DFT results

formula & space group & theory & remark & electron effective mass m* [m_0] \\
\hline
Rb2NaTcO4 & I-4 & r²SCAN-L & - & 1.74 \\
Hg₂Zn₃S₄Se & R3m & r²SCAN & - & 0.11 \\
CaTlSbBr₃Cl₃ & P1 & r²SCAN+SOC & doubtful & 0.97 \\
Au₂MnZrSe₄ & Fmm2 & HSE & doubtful & 0.32 \\
B₇NP₆ & I-4m2 & DFT-LDA & - & 0.33 \\
Al₅As₄Sb & Imm2 & r²SCAN+D3(BJ) & - & 0.32 \\
HgZn₂Te₃ & Imm2 & optB88-vdW & doubtful: the gap is so narrow that the bands may be inverted & 0.02 \\
Au₂Al₂STeSe₂ & C2 & GGA-PBEsol & - & 0.27 \\
K₂Na₂HgAs₂ & R-3m & r²SCAN & - & 0.26 \\
Pb₅SSe₃Te & R3m & GGA-PBEsol & doubtful: the gap is so narrow that the bands may be inverted & 0.11 \\
MgCd₄SSe₄ & R3m & GGA-PBEsol & - & 0.09 \\
Zr2Pt2GeSn & R3m & r²SCAN & - & 0.96 \\